Calculated properties

Crystal  Space group  Functional  Result
GeAsH  P213, #198  a fit to the RPA's screening (on r2SCAN's bands)  reciprocal screening length 1.20 Å⁻¹
CoFeF6  P2/m, #10  r2SCAN+U  formation energy from the elements -2.37 eV/atom